compound; symmetry; case; method; calculated band gap [eV]
BaPbHgO2Br2; Cm; (010) surface, 10.3 Å film; MS-PBEl; 3.11
Cu2La2SO3; R-3m; -; HSE06; 3.45
RbMgBi; P4/nmm; (100) surface, 9.9 Å film; HSE06; 0.88
Co3Hf2Si4; P2_1/c; -; PBEsol; 0.00
CuNiV2(110) slab; P4/mmm; 8.8 Å film; HSE06; 0.00
ScOI; C2/m; -; HSE06+D3; 3.12
GaCdAgTe3; Cm; -; HISS+SOC; 0.83
Ga2Co3; P4/mmm; -; HSE06; 0.00